Q: What does r2SCAN+rVV10 give for C10H14CoN2O10P2 (P2_1/c, #14)?
A: The nearest neighbours (H–O) is 0.98 Å, the nearest neighbours (H–C) is 1.08 Å, the nearest neighbours (N–O) is 1.32 Å, the nearest neighbours (N–C) is 1.35 Å, the nearest neighbours (P–O) is 1.49 Å and the nearest neighbours (Co–O) is 2.07 Å.

Task: estimate the r²SCAN result for SrNiZn (P-6m2).
Answer: theoretical band gap 0.0 eV

Task: estimate the r²SCAN result for Nb10Si3B3 (Fmm2, #42).
Answer: bulk modulus 222 GPa

Task: estimate the r2SCAN+rVV10 result for LiScBr4 (P2/m).
Answer: theoretical band gap 2.7 eV

Q: What does r²SCAN give for ZrTaAlC (P-3m1)?
A: The nearest neighbours (Ta–C) is 2.20 Å, the nearest neighbours (Zr–C) is 2.26 Å and the nearest neighbours (Ta–Al) is 2.88 Å.

Q: What does r2SCAN+rVV10 shifted to the HSE06 gap give for Cs2(HTe)(SeH) (Pm, #6)?
A: The onset of direct absorption at 1 per μm is 3.52 eV, the theoretical onset above band gap is 0.10 eV, the onset of direct absorption at 10 per μm is 4.02 eV, the direct absorption at 589 nm is 0.00 per μm and the efficiency of an ideal solar cell 0.5 μm thick by direct absorption is 1.2 %.

Task: estimate the r²SCAN result for Sb2(HPO3)3 (P-1, #2).
Answer: nearest neighbours (H–P) 1.39 Å, nearest neighbours (P–O) 1.52 Å and nearest neighbours (Sb–O) 2.00 Å

Q: What does r2SCAN+rVV10 give for K2LaPrS4 (P2/m)?
A: The volume is 28 Å³/atom.

Task: estimate the r²SCAN result for HfRhZn3 (P21/m).
Answer: mean Bader basin volume (Hf) 14.8 Å³, mean Bader basin volume (Rh) 19.7 Å³ and mean Bader basin volume (Zn) 14.2 Å³

Q: What does r²SCAN give for MgHf5Ru6 (Immm, #71)?
A: The states at the Fermi level is 0.34 per eV per atom.

Task: estimate the r2SCAN+rVV10 result for CsDyCdTe3 (Cmcm, #63).
Answer: mean Bader basin volume (Cs) 39.2 Å³, mean Bader basin volume (Dy) 18.0 Å³, mean Bader basin volume (Cd) 22.1 Å³ and mean Bader basin volume (Te) 47.1 Å³

Task: estimate the r²SCAN result for Y3RuB7 (Cmcm).
Answer: field gradient Vzz (Ru) -1.54 ×10²¹ V/m², field gradient's asymmetry (Ru) 0.26, quadrupole coupling size (Ru) 17.1 MHz and highest NQR line (Ru) 5.07 MHz